Zr2NiSb [P21/m]
functional: DFT (r2SCAN)
net magnetic moment: 0.00 μB per atom

EuFO4S [Pnma]
functional: DFT (r2SCAN)
net magnetic moment: 0.86 μB per atom

Cl8Pb2U [C2/m]
functional: r2SCAN+rVV10
net magnetic moment: 0.18 μB per atom

LiU2O6 [Pnn2]
functional: r2SCAN+U
net magnetic moment: 0.11 μB per atom

TaFeSi [Pnma]
functional: DFT (r2SCAN)
net magnetic moment: 0.00 μB per atom

AcMgO6Pu [P312]
functional: DFT (r2SCAN)
net magnetic moment: 0.11 μB per atom

Cu2NiF8 [P21/c]
functional: r2SCAN+U
net magnetic moment: 0.18 μB per atom

AcGeRuO6 [P-31c]
functional: DFT (r2SCAN)
net magnetic moment: 0.00 μB per atom

C2NaO6Zn [R-3]
functional: DFT (r2SCAN)
net magnetic moment: 0.10 μB per atom

Li4BaCu3F12 [Im-3]
functional: r2SCAN+U
net magnetic moment: 0.15 μB per atom

Li2Pb3NpS6 [C2/m]
functional: DFT (r2SCAN)
net magnetic moment: 0.00 μB per atom

Ga4Ti5Zn [P4/mmm]
functional: DFT (r2SCAN)
net magnetic moment: 0.00 μB per atom